Computed values

| Crystal | Symmetry | System | Method | Remark | Result |
|---|---|---|---|---|---|
| Nb3CoRu2Si3 | Amm2 | - | rSCAN | - | density of states within about 0.4 eV of the Fermi level 0.702 states/eV per atom |
| Zr4CoNi3Si4 | Pm | - | DFT-r2SCAN | - | volume 14.8 Å³ per atom |
| rhombohedral intermetallic PtAg2Cu4 | #160 | - | DFT-PBEsol | - | lowest optical phonon at the zone centre (negative if imaginary) 38.16 cm⁻¹ |
| Sc2SnN | P63/mmc | - | DFT-r2SCAN | - | lattice constant a 3.295 Å; lattice constant c 14.41 Å; density 5.457 g/cm³; mean distance to the nearest neighbour 2.449 Å; shortest distance between two atoms 2.239 Å |
| trigonal thallium nitrite(10-10) surface | #152 | film thickness 15.9 Å | DFT-HSE06 | - | mean distance to the nearest neighbour 1.640 Å; shortest distance between two atoms 1.228 Å |
| tetragonal rutile vanadium dioxide | - | point defect Br_{O}, 1 out of 16 | DFT-PBEsol | - | density of states within about 0.4 eV of the Fermi level 0.526 states/eV per atom; spin polarisation near the Fermi level 59.71 %; net spin moment of the cell 6.995 μB; largest spin moment on one atom 1.140 μB |
| Sr8Pd5Au | I-4 | Ca substituting for Sr (next to 1 Au and 2 Pd), 1 in 16 | DFT-HSE06 | - | substitution energy -0.04 eV |
| orthorhombic lanthanum aluminum silicide La2AlSi | #26 | neutral point defect V_{Al}, periodic cell with 32 atoms | DFT-HSE06 | - | density of states within about 0.4 eV of the Fermi level 0.751 states/eV per atom |
| tetragonal intermetallic YRhAu2 | #123 | neutral point defect V_{Au}, 32-atom simulation cell, with respect to the elemental phases | DFT-r2SCAN | doubtful | formation energy 1.26 eV |
| MnAsSe4 | C2/m | sheet, 1 layer | DFT-HSE06 | doubtful | work function 5.70 eV |
| monoclinic ordered CuAlSe1.5Te0.5 | #5 | - | DFT-r2SCAN | - | lattice constant a 12.58 Å; lattice constant b 5.708 Å; lattice constant c 5.714 Å |
| RbKHgTe | F-43m | Ba substituting for K, 1 in 8 | DFT-HSE06 | - | calculated widest gap near the Fermi level 2.170 eV; largest spin moment on one atom 0.061 μB |
| tetragonal intermetallic CaHfIr | #129 | point defect Ta_{Hf}, 1 out of 8 | DFT-HSE06 | - | density of states within about 0.4 eV of the Fermi level 0.737 states/eV per atom |
| Ba6Sr8Ca | R-3 | (10-11) surface, 8.6 Å film | sX-LDA | - | work function 2.48 eV |
| trigonal S3 Se2 Te1 Zr3 | #156 | point defect Ta_{Zr} (next to 6 S), 1 out of 12 | r2SCAN+D3(BJ) | - | lattice constant a 3.720 Å; lattice constant c 18.42 Å; mean distance from the doped site to its 6 nearest neighbours 2.497 Å; change in volume per atom -1.571 % |
| trigonal titanium tin sulfide Ti2SnS6 | #162 | point defect Bi_{Ti}, 1 out of 6 | DFT (LDA) | doubtful: it includes the strain energy of another functional's geometry | substitution energy 4.28 eV |